Computed values

Compound & Space group & Case & Functional & Result & experiment \\
\hline
K2UO4 & I4/mmm & - & DFT-r2SCAN & calculated density 5.08 g/cm^3; signed distance to the hull of all other phases (positive above) -65 meV/atom; crystal binding energy relative to isolated atoms 5.50 eV/atom & - \\
KAg4In8 & I4/mmm & - & DFT-r2SCAN & calculated density 7.64 g/cm^3; signed distance to the hull of all other phases (positive above) 40 meV/atom; crystal binding energy relative to isolated atoms 2.52 eV/atom; total density of states (TDOS) at E$_{F}$ 0.32 per eV per atom & - \\
Ba$_{3}$NaO$_{2}$ & P2$_{1}$/m & - & DFT-r2SCAN & calculated density 2.98 g/cm^3; signed distance to the hull of all other phases (positive above) 42 meV/atom; crystal binding energy relative to isolated atoms 3.97 eV/atom; total density of states (TDOS) at E$_{F}$ 0.59 per eV per atom & - \\
Al$_{3}$Au$_{4}$ & I4/mmm & - & DFT-r2SCAN & calculated density 12.54 g/cm^3; signed distance to the hull of all other phases (positive above) 21 meV/atom; crystal binding energy relative to isolated atoms 3.83 eV/atom; total density of states (TDOS) at E$_{F}$ 0.14 per eV per atom & - \\
Ba3SrCa2W2O12 & Pm & - & r²SCAN+rVV10 & calculated density 6.54 g/cm^3; signed distance to the hull of all other phases (positive above) 10 meV/atom; crystal binding energy relative to isolated atoms 6.31 eV/atom & - \\
GeO & P212121 & - & DFT-r2SCAN & calculated density 4.74 g/cm^3; signed distance to the hull of all other phases (positive above) 186 meV/atom; crystal binding energy relative to isolated atoms 4.51 eV/atom & - \\
CrNbO$_{6}$Ti & P4$_{2}$nm & - & r²SCAN+U & calculated density 4.97 g/cm^3; signed distance to the hull of all other phases (positive above) 7 meV/atom & - \\
B$_{3}$BaLiS$_{6}$ & Cc & - & r²SCAN+rVV10 & calculated density 2.56 g/cm^3; signed distance to the hull of all other phases (positive above) 16 meV/atom; crystal binding energy relative to isolated atoms 4.81 eV/atom & - \\
Cd$_{2}$Mn$_{3}$O$_{8}$ & C2/m & - & r²SCAN+U & calculated density 5.86 g/cm^3; signed distance to the hull of all other phases (positive above) -42 meV/atom & - \\
η-carbide CFe$_{3}$W$_{3}$ & - & - & DFT-r2SCAN & calculated density 13.92 g/cm^3; signed distance to the hull of all other phases (positive above) 91 meV/atom; crystal binding energy relative to isolated atoms 6.46 eV/atom; total density of states (TDOS) at E$_{F}$ 0.70 per eV per atom & - \\
Cs$_{4}$Fe$_{2}$O$_{5}$ & C2/c & - & r²SCAN+U+rVV10 & calculated density 4.96 g/cm^3; signed distance to the hull of all other phases (positive above) -1 meV/atom & - \\
SrMg2O3 & Cmc21 & no spin & DFT-r2SCAN & calculated density 3.58 g/cm^3; crystal binding energy relative to isolated atoms 5.14 eV/atom & - \\
Ba4Nb25O40 & P2/m & - & DFT-PBEsol & calculated density 6.60 g/cm^3; signed distance to the hull of all other phases (positive above) 14 meV/atom; total density of states (TDOS) at E$_{F}$ 0.17 per eV per atom & - \\
GeMnNi$_{6}$ & Fm$\bar{3}$m & - & DFT-r2SCAN & calculated density 8.99 g/cm^3; signed distance to the hull of all other phases (positive above) 26 meV/atom; crystal binding energy relative to isolated atoms 4.56 eV/atom; total density of states (TDOS) at E$_{F}$ 0.53 per eV per atom & - \\
Pr3Sn5 & Cmcm & - & DFT-r2SCAN & calculated density 7.42 g/cm^3; signed distance to the hull of all other phases (positive above) 24 meV/atom; total density of states (TDOS) at E$_{F}$ 0.64 per eV per atom & - \\
FeMn$_{7}$ & Fm$\bar{3}$m & - & DFT-r2SCAN & calculated density 6.79 g/cm^3; signed distance to the hull of all other phases (positive above) 59 meV/atom; crystal binding energy relative to isolated atoms 3.35 eV/atom; total density of states (TDOS) at E$_{F}$ 0.68 per eV per atom & - \\
Sc4TeS5 & C2/m & - & DFT-r2SCAN & calculated density 3.31 g/cm^3; signed distance to the hull of all other phases (positive above) 145 meV/atom; crystal binding energy relative to isolated atoms 5.24 eV/atom & - \\
Br$_{3}$Li$_{6}$N & P2$_{1}$/c & - & DFT-r2SCAN & calculated density 2.77 g/cm^3; signed distance to the hull of all other phases (positive above) 17 meV/atom; crystal binding energy relative to isolated atoms 3.05 eV/atom & - \\
Sc2AsTe & P63/mmc & - & DFT-r2SCAN & calculated density 5.32 g/cm^3; signed distance to the hull of all other phases (positive above) -25 meV/atom; crystal binding energy relative to isolated atoms 4.85 eV/atom; total density of states (TDOS) at E$_{F}$ 0.54 per eV per atom & - \\
double perovskite AlCa$_{2}$NbO$_{6}$ & - & - & DFT-r2SCAN & calculated density 4.44 g/cm^3; signed distance to the hull of all other phases (positive above) -26 meV/atom; crystal binding energy relative to isolated atoms 6.41 eV/atom & - \\
FeIr$_{2}$ & Cmmm & - & DFT-r2SCAN & calculated density 17.85 g/cm^3; signed distance to the hull of all other phases (positive above) 43 meV/atom; crystal binding energy relative to isolated atoms 6.38 eV/atom; total density of states (TDOS) at E$_{F}$ 0.73 per eV per atom & - \\
Ca$_{3}$F$_{2}$Sn & Pnma & - & DFT-r2SCAN & calculated density 3.35 g/cm^3; signed distance to the hull of all other phases (positive above) 8 meV/atom; crystal binding energy relative to isolated atoms 4.38 eV/atom & - \\
BaCl$_{4}$Zn & Pbcn & - & r²SCAN+rVV10 & calculated density 3.42 g/cm^3; signed distance to the hull of all other phases (positive above) -2 meV/atom; crystal binding energy relative to isolated atoms 3.76 eV/atom & - \\
Hf3N4 & Fd-3m & - & DFT-r2SCAN & calculated density 10.63 g/cm^3; signed distance to the hull of all other phases (positive above) 17 meV/atom; crystal binding energy relative to isolated atoms 7.32 eV/atom & Hf3N4 (cubic (c-Hf3N4), I-43d): density = 13.06 g/cm³ \\
NiPr$_{2}$Sn$_{6}$ & Cmmm & - & DFT-r2SCAN & calculated density 7.51 g/cm^3; signed distance to the hull of all other phases (positive above) 9 meV/atom; total density of states (TDOS) at E$_{F}$ 0.39 per eV per atom & - \\
BiPt$_{2}$Te$_{3}$ & P$\bar{3}$m1 & - & DFT-r2SCAN & calculated density 10.44 g/cm^3; signed distance to the hull of all other phases (positive above) 1 meV/atom; crystal binding energy relative to isolated atoms 3.81 eV/atom; total density of states (TDOS) at E$_{F}$ 0.43 per eV per atom & - \\
Mg$_{5}$O$_{6}$V & C2/m & - & DFT-r2SCAN & calculated density 3.95 g/cm^3; signed distance to the hull of all other phases (positive above) 12 meV/atom & - \\
IrB (iridium monoboride) & P$\bar{6}$m2 & - & DFT-r2SCAN & calculated density 15.67 g/cm^3; signed distance to the hull of all other phases (positive above) 46 meV/atom; crystal binding energy relative to isolated atoms 6.87 eV/atom; total density of states (TDOS) at E$_{F}$ 0.41 per eV per atom & - \\
ZnO2 & Pa-3 & - & DFT-r2SCAN & calculated density 5.59 g/cm^3; signed distance to the hull of all other phases (positive above) 213 meV/atom; crystal binding energy relative to isolated atoms 3.27 eV/atom & density = 5.6 g/cm³ (cubic, X-ray density, Z = 4) \\
CoSbTe & P2/m & - & r²SCAN+rVV10 & calculated density 8.25 g/cm^3; signed distance to the hull of all other phases (positive above) 41 meV/atom; crystal binding energy relative to isolated atoms 3.59 eV/atom; total density of states (TDOS) at E$_{F}$ 0.22 per eV per atom & CoSbTe (marcasite type, Pnnm): density = 8.11 g/cm³ (298 K, X-ray density) \\
As$_{3}$Ce$_{4}$ & I$\bar{4}$3d & - & DFT-r2SCAN & calculated density 6.89 g/cm^3; signed distance to the hull of all other phases (positive above) 23 meV/atom; crystal binding energy relative to isolated atoms 4.98 eV/atom; total density of states (TDOS) at E$_{F}$ 0.43 per eV per atom & density = 7.028 g/cm³ (anti-Th3P4 type, X-ray diffraction) \\
D024 HfPd$_{3}$ & - & - & DFT-r2SCAN & calculated density 13.10 g/cm^3; signed distance to the hull of all other phases (positive above) -121 meV/atom; crystal binding energy relative to isolated atoms 5.55 eV/atom; total density of states (TDOS) at E$_{F}$ 0.15 per eV per atom & - \\